DFT results

rVV10 predicts that gold(I) chloride in Cmme, No. 67 has a density of 7.666 g/cm³, an average distance from each atom to its closest neighbor of 2.361 Å, a cell parameter a of 6.062 Å, a length of lattice vector b of 7.171 Å, a c-axis length of 4.633 Å and a mean Cl-site bond distance (CN = 2) of 2.361 Å. Experiment gives AuCl (orthorhombic) a density of 7.6 g/cm³ (298 K).
r²SCAN predicts that Co3Si in Pm-3m has a density of 7.820 g/cm³, an average distance from each atom to its closest neighbor of 2.487 Å, a cell parameter a of 3.517 Å and a mean Co-site bond distance (CN = 12) of 2.487 Å.
r²SCAN gives CrTiSi2C4 in P3m1 a density of 3.768 g/cm³, an average distance from each atom to its closest neighbor of 1.908 Å, a cell parameter a of 3.159 Å, a c-axis length of 10.40 Å and a mean Cr-site bond distance (CN = 4) of 1.942 Å.
r²SCAN predicts that La2Ni2ON3 in Fmmm has a density of 7.206 g/cm³, an average distance from each atom to its closest neighbor of 2.080 Å, a cell parameter a of 7.057 Å, a length of lattice vector b of 7.548 Å, a c-axis length of 7.843 Å and an average bond length from O to its 2 closest atoms of 2.013 Å.
r²SCAN predicts that ordered Ta<sub>2.5</sub>Nb<sub>0.5</sub>N<sub>5</sub> in Amm2, No. 38 has a density of 9.232 g/cm³, an average distance from each atom to its closest neighbor of 1.995 Å, a cell parameter a of 10.30 Å, a length of lattice vector b of 3.871 Å, a c-axis length of 10.27 Å and an average bond length from Ta to its 6 closest atoms of 2.087 Å.
GGA-PBEsol gives A15 vanadium-gallium ((001)-plane biaxial strain: -3%) a density of 7.175 g/cm³, an average distance from each atom to its closest neighbor of 2.329 Å, a minimum first-shell distance around V of 2.132 Å, a maximum distance from V to its first-shell neighbors of 3.004 Å and a strain perpendicular to the (001) plane of 3.981 %. Measurements on unstrained V3Ga (A15 (Cr3Si type), Pm-3n) find a density of 6.6 g/cm³.
r²SCAN gives ZnPb2Se3 in P-3m1 a density of 7.749 g/cm³, an average distance from each atom to its closest neighbor of 2.897 Å, a cell parameter a of 4.138 Å, a c-axis length of 10.35 Å and a mean Zn-site bond distance (CN = 6) of 2.756 Å.
r²SCAN predicts that Ge2STe in I-42d has a density of 4.893 g/cm³, an average distance from each atom to its closest neighbor of 2.644 Å, a cell parameter a of 7.133 Å, a c-axis length of 8.135 Å and a mean Ge-site bond distance (CN = 4) of 2.726 Å.
r²SCAN predicts that AgAlCd<sub>2</sub>Te<sub>4</sub> in I-42m, No. 121 has a density of 5.485 g/cm³, an average distance from each atom to its closest neighbor of 2.707 Å, a cell parameter a of 6.465 Å, a c-axis length of 12.61 Å and a mean Cd-site bond distance (CN = 4) of 2.834 Å.
r²SCAN predicts that Li<sub>2</sub>S<sub>4</sub>SiSr in I-42m, No. 121 has a density of 2.613 g/cm³, an average distance from each atom to its closest neighbor of 2.335 Å, a cell parameter a of 6.495 Å, a c-axis length of 7.768 Å and a mean Sr-site bond distance (CN = 8) of 3.142 Å. Experiment gives it a density of 2.661 g/cm³ (tetragonal, X-ray density) and a = 6.469, c = 7.689 Å (tetragonal).
r²SCAN predicts that GaInYZr in F-43m, No. 216 has a density of 6.723 g/cm³, an average distance from each atom to its closest neighbor of 3.081 Å, a cell parameter a of 7.116 Å and a mean Zr-site bond distance (CN = 8) of 3.081 Å.
r²SCAN gives InGa2AlP4 in I-4 a density of 3.905 g/cm³, an average distance from each atom to its closest neighbor of 2.386 Å, a cell parameter a of 5.572 Å, a c-axis length of 11.10 Å and a mean P-site bond distance (CN = 4) of 2.412 Å.
r²SCAN+D3(BJ) predicts that Ge2AsPSe2 in P-1 has a density of 4.671 g/cm³, an average distance from each atom to its closest neighbor of 2.365 Å, a cell parameter a of 6.066 Å, a length of lattice vector b of 7.544 Å, a c-axis length of 7.691 Å and an average bond length from As to its 3 closest atoms of 2.442 Å.
GGA-PBEsol predicts that LaYGa2In2 in P-3m1 has a density of 7.036 g/cm³, an average distance from each atom to its closest neighbor of 2.860 Å, a cell parameter a of 4.636 Å, a c-axis length of 7.569 Å and a mean Ga-site bond distance (CN = 3) of 2.699 Å.
r²SCAN predicts that AlCuGaTa in Pmmm, No. 47 has a density of 9.715 g/cm³, an average distance from each atom to its closest neighbor of 2.715 Å, a cell parameter a of 3.790 Å, a length of lattice vector b of 3.888 Å, a c-axis length of 3.958 Å and a mean Ta-site bond distance (CN = 12) of 2.743 Å.
HSE gives BeHgZn₂Te₄ in P4̄m2, No. 115 a density of 6.150 g/cm³, an average distance from each atom to its closest neighbor of 2.616 Å, a cell parameter a of 4.303 Å, a c-axis length of 12.40 Å and a mean Be-site bond distance (CN = 4) of 2.516 Å.
r²SCAN gives CaAuCuGe2 in I-4m2 a density of 7.851 g/cm³, an average distance from each atom to its closest neighbor of 2.644 Å, a cell parameter a of 4.256 Å, a c-axis length of 10.41 Å and a mean Au-site bond distance (CN = 4) of 2.535 Å.
GGA-PBEsol gives CaGeMg in P6<sub>3</sub>/mmc, No. 194 a density of 3.356 g/cm³, an average distance from each atom to its closest neighbor of 2.854 Å, a cell parameter a of 4.612 Å, a c-axis length of 7.360 Å and a mean Mg-site bond distance (CN = 3) of 2.663 Å.
r²SCAN gives WFeCoSi in F-43m a density of 11.25 g/cm³, an average distance from each atom to its closest neighbor of 2.502 Å, a cell parameter a of 5.778 Å and a mean W-site bond distance (CN = 8) of 2.502 Å.
GGA-PBEsol predicts that AlPdTi in P-62m, No. 189 has a density of 6.596 g/cm³, an average distance from each atom to its closest neighbor of 2.632 Å, a cell parameter a of 7.340 Å, a c-axis length of 2.934 Å and a mean Pd-site bond distance (CN = 11) of 2.723 Å.
r²SCAN predicts that ZrSiO4 in P4/nbm has a density of 5.202 g/cm³, an average distance from each atom to its closest neighbor of 1.751 Å, a cell parameter a of 5.096 Å, a c-axis length of 4.507 Å and a mean Zr-site bond distance (CN = 6) of 2.211 Å. Measurements on ZrSiO4 (zircon, I41/amd) find a density of 4.7 g/cm³ (298 K).
GGA-PBEsol gives Au<sub>3</sub>Zn<sub>2</sub> in Immm, No. 71 a density of 15.28 g/cm³, an average distance from each atom to its closest neighbor of 2.699 Å, a cell parameter a of 2.992 Å, a length of lattice vector b of 3.561 Å, a c-axis length of 14.72 Å and a mean Zn-site bond distance (CN = 14) of 2.922 Å.
r²SCAN gives copper tantalum nitride in I4<sub>1</sub>/amd, No. 141 a density of 10.31 g/cm³, an average distance from each atom to its closest neighbor of 2.081 Å, a cell parameter a of 4.011 Å, a c-axis length of 10.91 Å and a mean Cu-site bond distance (CN = 6) of 2.333 Å.
r²SCAN predicts that AgNi<sub>4</sub>Zr in F-43m, No. 216 ((001)-plane biaxial strain: -1.2%) has a density of 9.377 g/cm³, an average distance from each atom to its closest neighbor of 2.497 Å, a minimum first-shell distance around Ni of 2.355 Å, a maximum distance from Ni to its first-shell neighbors of 2.407 Å and a strain perpendicular to the (001) plane of 1.139 %.
GGA-PBEsol predicts that S<sub>2</sub>Sb<sub>2</sub>Se in Pnnm, No. 58 has a density of 4.879 g/cm³, an average distance from each atom to its closest neighbor of 2.725 Å, a cell parameter a of 5.421 Å, a length of lattice vector b of 12.29 Å, a c-axis length of 3.951 Å and a mean Sb-site bond distance (CN = 6) of 2.757 Å.
r²SCAN gives Ba<sub>2</sub>Cd<sub>3</sub>MgSb<sub>4</sub> in C222, No. 21 a density of 5.992 g/cm³, an average distance from each atom to its closest neighbor of 3.078 Å, a cell parameter a of 6.442 Å, a length of lattice vector b of 15.01 Å, a c-axis length of 6.441 Å and an average bond length from Mg to its 8 closest atoms of 3.062 Å.
r²SCAN predicts that GaIn<sub>2</sub>Sb<sub>3</sub> in Cmc2<sub>1</sub>, No. 36 has a density of 5.571 g/cm³, an average distance from each atom to its closest neighbor of 2.744 Å, a cell parameter a of 4.520 Å, a length of lattice vector b of 23.54 Å, a c-axis length of 7.449 Å and a mean Sb-site bond distance (CN = 4) of 2.780 Å.
r²SCAN predicts that Hf<sub>2</sub>OS<sub>5</sub>Zn<sub>2</sub> in P1, No. 1 has a density of 5.694 g/cm³, an average distance from each atom to its closest neighbor of 2.223 Å, a cell parameter a of 6.034 Å, a length of lattice vector b of 6.328 Å, a c-axis length of 6.469 Å and an average bond length from O to its 4 closest atoms of 2.548 Å.
r²SCAN gives AlGaO<sub>3</sub> in R3c, No. 161 a density of 5.301 g/cm³, an average distance from each atom to its closest neighbor of 1.880 Å, a cell parameter a of 4.879 Å, a c-axis length of 13.19 Å and a mean Ga-site bond distance (CN = 6) of 2.000 Å.
r²SCAN gives NSiTi<sub>2</sub> in P6<sub>3</sub>/mmc, No. 194 a density of 4.681 g/cm³, an average distance from each atom to its closest neighbor of 2.226 Å, a cell parameter a of 2.971 Å, a c-axis length of 12.79 Å and a mean Si-site bond distance (CN = 12) of 2.807 Å.
r²SCAN predicts that ordered Zr<sub>2</sub>As<sub>0.25</sub>P<sub>0.75</sub> in I4mm, No. 107 has a density of 6.570 g/cm³, an average distance from each atom to its closest neighbor of 2.744 Å, a cell parameter a of 5.467 Å, a c-axis length of 15.18 Å, an average bond length from As to its 9 closest atoms of 2.834 Å and an average bond length from P to its 9 closest atoms of 2.811 Å.
r²SCAN predicts that CsCl-type InRh ((110)-plane biaxial strain: +0.8%) has a density of 10.91 g/cm³, an average distance from each atom to its closest neighbor of 2.767 Å, a minimum first-shell distance around Rh of 2.767 Å, a maximum distance from Rh to its first-shell neighbors of 2.797 Å and a strain perpendicular to the (110) plane of -0.841 %.